DFT results

Calculations on GaBP₂ (space group No. 115) (under 4 GPa pressure) with evGW0@r2SCAN yield a calculated minimum direct band gap of 1.577 eV. Calculations on InSb₃SeTe₅ (space group No. 160) with sX-LDA yield a calculated minimum direct band gap of 0.348 eV. Calculations on Li3Hg2In3Te8 (space group P-4) with PBE0 yield a calculated minimum direct band gap of 2.202 eV. With HSE06, we obtain for OsGaAl (space group No. 107) a calculated minimum direct band gap of 2.017 eV. With PBEsol, we obtain for MgS (magnesium sulfide) (space group No. 59) a calculated minimum direct band gap of 3.248 eV. With HSE06, we obtain for BaSnTe₂ (space group No. 166) a calculated minimum direct band gap of 1.804 eV. Calculations on AlGeTe₃ (space group No. 162) with HSE06 yield a calculated minimum direct band gap of 1.759 eV. As measured, unstrained CdS (P63mc) has a band gap of 2.4 eV (bulk). With HLE16, we obtain for greenockite (cadmium sulfide) (+0.75% shear deformation between [0001] and [1-100]) a calculated minimum direct band gap of 2.629 eV. With HSE06, we obtain for Al₂TaAsO₈ (space group No. 65) a calculated minimum direct band gap of 3.103 eV, a harmonic average of the effective mass of holes over crystal directions of 1.564 m_e, a polycrystalline shear modulus in the Voigt-Reuss-Hill approximation of 145.5 GPa, a Hill-averaged Young's modulus of 362.9 GPa, a Poisson's ratio (Voigt–Reuss–Hill average) of 0.247 and an isotropic aggregate VP of 8.274 km s⁻¹. Calculations on SnGe₅Se₅Te (space group No. 156) with HISS yield a calculated minimum direct band gap of 0.944 eV. Calculations on GaCl (gallium monochloride) (space group No. 12) with r2SCAN+D3(BJ) yield a calculated minimum direct band gap of 0.920 eV. Calculations on B2NAs (space group I-42d) with EV93 yield a calculated minimum direct band gap of 2.308 eV. Calculations on LaO₂ (space group No. 12) with TASK yield a calculated minimum direct band gap of 4.704 eV. Calculations on Ba2SrCl6 (space group P-62m) with EV93 yield a calculated minimum direct band gap of 5.068 eV. With LDA, we obtain for In₂Ga₄AlP₇ (space group No. 44) a calculated minimum direct band gap of 1.112 eV. With r2SCAN, we obtain for InAl₇As₅Sb₃ (space group No. 160) a calculated minimum direct band gap of 0.970 eV.